Computed values

Pb2RbPBr2 [P-6m2, No. 187], +1% (0001) biaxial strain | RPBE | lowest optical phonon at the zone centre (negative if imaginary) 24.86 cm⁻¹